Computed values

manganese aluminum germanide MnAl2Ge (space group #194) by MACE-MPA-0 (machine-learned potential) => enthalpy of formation -0.17 eV atom⁻¹
ordered Cd0.5Zn0.5CuO2 (space group #47) by rev-vdW-DF2 => enthalpy of formation -0.83 eV atom⁻¹
titanium niobium antimonide Ti2NbSb (space group #40) by LAK (remark: doubtful: it includes the strain energy of another functional's geometry) => enthalpy of formation -0.34 eV atom⁻¹
B4NP2As (space group Pmm2) by LDA => enthalpy of formation -0.27 eV atom⁻¹
tetragonal U3Si by r2SCAN => enthalpy of formation -0.26 eV atom⁻¹; vs experiment: formation enthalpy -22 kcal/mol (298 K)
Zr2VNi3 intermetallic (space group #166) by LDA => enthalpy of formation -0.35 eV atom⁻¹
ordered CsAlSe1.5S0.5 (space group #6) by mBEEF (remark: doubtful: it includes the strain energy of another functional's geometry) => enthalpy of formation -1.40 eV atom⁻¹
FeCoPtAu5 intermetallic (space group #25) by r2SCAN => enthalpy of formation 0.08 eV atom⁻¹
tantalum vanadium cobalt germanide TaV3Co4Ge4 (space group #8) by PBEsol => enthalpy of formation -0.40 eV atom⁻¹
Cs3SO4F (space group #140) by r2SCAN => enthalpy of formation -2.27 eV atom⁻¹
strontium gallium tantalum oxide SrGaTaO5 (space group #15) by LDA (remark: doubtful: it includes the strain energy of another functional's geometry) => enthalpy of formation -2.98 eV atom⁻¹
FeCo7 intermetallic (space group #69) by PBEsol => enthalpy of formation 0.02 eV atom⁻¹
AgAu2In intermetallic (space group #36) by SevenNet-0 (machine-learned potential) (remark: doubtful: it relaxed to a cell whose proportions differ from the given one's by over 8%) => enthalpy of formation -0.10 eV atom⁻¹
In2TiF6 (space group C2/m) by OFR2 => enthalpy of formation -2.66 eV atom⁻¹
CH3PbNO (space group #62) by SCAN+rVV10 (remark: doubtful: it includes the strain energy of another functional's geometry) => enthalpy of formation 0.02 eV atom⁻¹
TaCoSi (space group F-43m) by HSE06 (remark: doubtful: it includes the strain energy of another functional's geometry) => enthalpy of formation -0.54 eV atom⁻¹
AgPdSrAsSb (space group #129) by r2SCAN => enthalpy of formation -0.63 eV atom⁻¹
TaNbPtCo3 intermetallic (space group #160) by PBEsol => enthalpy of formation -0.27 eV atom⁻¹
RhSbS (space group #31) by r2SCAN => enthalpy of formation -0.66 eV atom⁻¹
Hg2Mg6S7Se (space group P3m1) by r2SCAN => enthalpy of formation -1.27 eV atom⁻¹
C18H12Br4 (space group #2) by PET-MAD-S 1.6+D3(BJ) (machine-learned potential) => enthalpy of formation 0.00 eV atom⁻¹
VClBr3 (space group #31) by LDA (remark: doubtful: it includes the strain energy of another functional's geometry) => enthalpy of formation -1.33 eV atom⁻¹
RbICl6 (space group #166) by LAK => enthalpy of formation -0.86 eV atom⁻¹
V4Se7S (space group P3m1), spins ferromagnetic by r2SCAN+D3(BJ) => enthalpy of formation -0.87 eV atom⁻¹
La4RuMn3 (space group Pmm2) by PBEsol => enthalpy of formation 0.18 eV atom⁻¹
MnRu2PtNi4 (space group P4/mmm) by LDA => enthalpy of formation 0.09 eV atom⁻¹
ordered Sr0.5Ca0.5Te2 (space group #125) by r2SCAN => enthalpy of formation -1.28 eV atom⁻¹
Mg2TaS3 (space group P-3m1) by rSCAN (remark: doubtful: it includes the strain energy of another functional's geometry) => enthalpy of formation -1.20 eV atom⁻¹
CrCoCuSn intermetallic (space group #129) by PBEsol => enthalpy of formation 0.13 eV atom⁻¹
Pb3SeTe2 (space group #71) by r2SCAN => enthalpy of formation -0.55 eV atom⁻¹
lanthanum nickel aluminum silicide La2Ni4AlSi3 (space group #115) by r2SCAN-L (remark: doubtful: it includes the strain energy of another functional's geometry) => enthalpy of formation -0.72 eV atom⁻¹
Ce4Pt3AuIn2 intermetallic (space group #38) by MS1 => enthalpy of formation -0.96 eV atom⁻¹